With r²SCAN, we obtain for the (123) face of orthorhombic Zn5AuPt6 (Immm, No. 71) a workfunction of 5.05 eV.
Calculations on the (111) face of tetragonal Al4RhNi3 (P4/mmm, No. 123) (spin-restricted) with r²SCAN yield a workfunction of 4.75 eV.
In experiments on W (phase not stated), the work function is 4.3 eV ((221) face, 78 K, field emission). Calculations on the (221) face of beta-W with r²SCAN yield a workfunction of 4.37 eV.
As measured, Nb3B4 (Immm) has a work function of 3.89 eV (298 K). With r²SCAN, we obtain for the (015) surface of Nb3B4 (Immm) a workfunction of 4.49 eV.